sapphire (Al<sub>2</sub>O<sub>3</sub>), interstitial Al (Al<sub>i</sub>), net magnetization 1 μB (q = +2), 0 μB (q = +1) / HSE06 (remark: one charge is never the lowest (negative U)) / mass-weighted displacement ΔQ between the charge states (+2/+1) 1.84 amu^½ Å / largest displacement of an atom between the charge states (+2/+1) 0.21 Å
monoclinic Ga<sub>2</sub>O<sub>3</sub>, Ti atom occupying a Ga lattice site adjacent to an O monovacancy (Ti<sub>Ga</sub>–V<sub>O</sub>), Ga site: 6-fold O coordination, mean distance 2.00 Å, O site: 3-fold Ga coordination, mean distance 1.87 Å, net moment 0 μB (q = +1) and 1 μB (q = 0) / HISS (remark: the pair isn't bound at some charges) / mass-weighted displacement ΔQ between the charge states (+1/0) 2.18 amu^½ Å / largest displacement of an atom between the charge states (+1/0) 0.15 Å
monoclinic HfO2 (P21/c), interstitial W, net spin 0 μB at charge 0 and 1 μB at charge -1 / r2SCAN (remark: the spin is unsure) / mass-weighted displacement ΔQ between the charge states (0/-1) 6.28 amu^½ Å / largest displacement of an atom between the charge states (0/-1) 0.46 Å
wurtzite AlN (P6<sub>3</sub>mc), Tc atom occupying an Al lattice site (Tc<sub>Al</sub>), total spin moment of 4 μB in the 0 charge state and 5 μB in the -1 charge state, with a metastable structure in the 0 charge state / HSE06 / mass-weighted displacement ΔQ between the charge states (0/-1) 2.04 amu^½ Å / largest displacement of an atom between the charge states (0/-1) 0.26 Å